Simulation summary

[HSE06 on r²SCAN geometries] amorphous InGaZnO4 of low density (4.75 g/cm³), Ga atom (bonded to 4 O; 2.78 Å from the defect) at interstitial H (charge -1; as H on metal; nearest metals In at 1.8 Å, Ga at 2.8 Å, In at 3.1 Å, In at 3.1 Å and Zn at 3.2 Å) (remark: such values missed their lab check; a learned potential made the glass; usually not the lowest form at this charge): gallium-71 quadrupolar coupling C_Q = 6.5 MHz
[r²SCAN] indium gallium oxide (amorphous, 1 In per 1 Ga), Ga atom (bonded to 6 O; to 5 O without the defect; 2.96 Å from the defect) at interstitial H (charge +1; as a hydroxyl; nearest metals In at 2.6 Å, Ga at 2.8 Å, In at 2.8 Å, Ga at 3.0 Å and Ga at 3.0 Å) (remark: such values missed their lab check; a learned potential made the glass): gallium-71 quadrupolar coupling C_Q = -7.0 MHz, electric field gradient asymmetry parameter = 0.77
[LAK on r²SCAN geometries] glassy Ga2O3, Ga atom (bonded to 4 O; 3.16 Å from the defect) at an O vacancy holding one H (charge -1; as H on metal; the missing O was bonded to 3 Ga; nearest metals Ga at 1.7 Å, Ga at 1.9 Å, Ga at 2.3 Å, Ga at 3.4 Å and Ga at 3.6 Å) (remark: such values missed their lab check; a learned potential made the glass; metals trap two of the electrons, and in HSE06 such forms are almost never as stable as charge +1; the sign means little, as η is near 1): gallium-71 quadrupolar coupling C_Q = -17.3 MHz
[LAK on r²SCAN geometries] amorphous In-Ga oxide (In:Ga = 1:5), Ga atom (bonded to 5 O; 3.20 Å from the defect) at interstitial H (charge -1; as a hydroxyl; nearest metals Ga at 2.3 Å, Ga at 2.4 Å, In at 2.6 Å, Ga at 2.8 Å and Ga at 3.0 Å) (remark: such values missed their lab check; a learned potential made the glass; metals trap two of the electrons, and in HSE06 such forms are almost never as stable as charge +1): gallium-71 quadrupolar coupling C_Q = -16.1 MHz
[HSE06 on r²SCAN geometries] gallium zinc oxide (amorphous, 2 Ga per 1 Zn), Ga atom (bonded to 4 O; 2.64 Å from the defect) at an O vacancy (charge +2; the missing O was bonded to 3 Ga; nearest metals Ga at 2.4 Å, Ga at 2.5 Å, Ga at 2.6 Å, Ga at 2.8 Å and Zn at 3.0 Å) (remark: such values missed their lab check; a learned potential made the glass; includes a lasting rearrangement of the glass): gallium-71 quadrupolar coupling C_Q = 22.9 MHz
[r²SCAN] a-InGaZnO (In:Ga:Zn = 1:3:2), Ga atom (with a share of the trapped electrons; neighbours O at 1.90, 1.91 and 1.95 Å; nearest metal Zn at 2.36 Å; 3.81 Å from the defect) at an O vacancy holding one H (charge -1; as H on metal; the missing O was bonded to 2 In, 1 Ga and 1 Zn; nearest metals Ga at 1.8 Å, In at 1.9 Å, Zn at 2.6 Å, In at 3.0 Å and Ga at 3.6 Å) (remark: such values missed their lab check; a learned potential made the glass; it may ionize in a larger cell; metals trap two of the electrons, and in HSE06 such forms are almost never as stable as charge +1): gallium-71 quadrupolar coupling C_Q = -22.1 MHz, electric field gradient asymmetry parameter = 0.86
[r²SCAN] a-InGaZnO (In:Ga:Zn = 2:1:1), Ga atom (bonded to 4 O; 3.49 Å from the defect) at an O vacancy holding two H (charge 0; as two H on metals; the missing O was bonded to 4 In; nearest metals In at 1.9 Å, In at 2.4 Å, In at 2.6 Å, In at 3.5 Å and In at 3.6 Å) (remark: such values missed their lab check; a learned potential made the glass; includes a lasting rearrangement of the glass): gallium-71 quadrupolar coupling C_Q = -12.7 MHz, electric field gradient asymmetry parameter = 0.82
[r²SCAN] a-InGaZnO (In:Ga:Zn = 2:2:1), Ga atom (bonded to 4 O; 2.68 Å from the defect) at interstitial H (charge -1; as a hydroxyl; nearest metals Ga at 2.7 Å, In at 2.7 Å, In at 2.8 Å, In at 2.9 Å and In at 3.1 Å) (remark: such values missed their lab check; a learned potential made the glass; metals trap two of the electrons, and in HSE06 such forms are almost never as stable as charge +1): gallium-71 quadrupolar coupling C_Q = -14.4 MHz, electric field gradient asymmetry parameter = 0.85
[r²SCAN] a-InGaZnO (In:Ga:Zn = 1:2:1), Ga atom (bonded to 4 O; 3.60 Å from the defect) at interstitial H (charge -1; as H on metal; nearest metals Zn at 1.5 Å, Ga at 2.1 Å, In at 3.3 Å, Zn at 3.4 Å and Ga at 3.5 Å) (remark: such values missed their lab check; a learned potential made the glass; usually not the lowest form at this charge; includes a lasting rearrangement of the glass): gallium-71 quadrupolar coupling C_Q = -14.8 MHz, electric field gradient asymmetry parameter = 0.39
[LAK on r²SCAN geometries] a-InGaZnO (In:Ga:Zn = 4:2:3), Ga atom (bonded to 5 O; 2.77 Å from the defect) at interstitial H (charge +1; as a hydroxyl; nearest metals Zn at 2.5 Å, Zn at 2.5 Å, In at 2.5 Å, Ga at 2.8 Å and Ga at 2.8 Å) (remark: such values missed their lab check; a learned potential made the glass): gallium-71 quadrupolar coupling C_Q = -13.9 MHz
[r²SCAN] a-InGaZnO (In:Ga:Zn = 1:4:1), Ga atom (bonded to 4 O; 2.46 Å from the defect) at an O vacancy holding two H (charge 0; as two H on metals; the missing O was bonded to 1 In and 2 Ga; nearest metals Ga at 2.1 Å, Ga at 2.4 Å, In at 2.5 Å, Ga at 2.9 Å and Ga at 3.3 Å) (remark: such values missed their lab check; a learned potential made the glass): gallium-71 quadrupolar coupling C_Q = 27.2 MHz, electric field gradient asymmetry parameter = 0.29
[r²SCAN] a-InGaZnO (In:Ga:Zn = 1:3:6), Ga atom (bonded to 4 O; 3.73 Å from the defect) at an O vacancy holding two H (charge +2; as one H on metal and a hydroxyl; the missing O was bonded to 1 Ga and 3 Zn; nearest metals Ga at 1.8 Å, Zn at 2.1 Å, Zn at 2.3 Å, Zn at 2.8 Å and Zn at 3.3 Å) (remark: such values missed their lab check; a learned potential made the glass; the structure isn't a minimum in HSE06): gallium-71 quadrupolar coupling C_Q = 10.9 MHz, electric field gradient asymmetry parameter = 0.31
[LAK on r²SCAN geometries] a-InGaZnO (In:Ga:Zn = 1:1:4), Ga atom (bonded to 4 O; 3.54 Å from the defect) at an O vacancy holding one H (charge -1; as H on metal; the missing O was bonded to 1 In and 3 Zn; nearest metals Zn at 1.6 Å, Zn at 1.8 Å, In at 2.0 Å, Zn at 2.1 Å and Zn at 3.5 Å) (remark: such values missed their lab check; a learned potential made the glass; it may ionize in a larger cell; metals trap two of the electrons, and in HSE06 such forms are almost never as stable as charge +1): gallium-71 quadrupolar coupling C_Q = 10.4 MHz
[HSE06 on r²SCAN geometries] amorphous In-Ga-Zn oxide (In:Ga:Zn = 1:1:2), Ga atom (bonded to 4 O; 3.32 Å from the defect) at interstitial H (charge +1; as a hydroxyl; nearest metals Zn at 2.2 Å, Zn at 2.5 Å, Zn at 2.5 Å, In at 2.7 Å and Zn at 3.1 Å) (remark: such values missed their lab check; a learned potential made the glass): gallium-71 quadrupolar coupling C_Q = -6.8 MHz
[r²SCAN] a-InGaZnO (In:Ga:Zn = 2:1:2), Ga atom (bonded to 4 O; 2.69 Å from the defect) at interstitial H (charge -1; as a hydroxyl; nearest metals Zn at 2.5 Å, In at 2.7 Å, Ga at 2.7 Å, Ga at 2.9 Å and Ga at 3.0 Å) (remark: such values missed their lab check; a learned potential made the glass; it may ionize in a larger cell; metals trap two of the electrons, and in HSE06 such forms are almost never as stable as charge +1; includes a lasting rearrangement of the glass): gallium-71 quadrupolar coupling C_Q = -17.0 MHz, electric field gradient asymmetry parameter = 0.78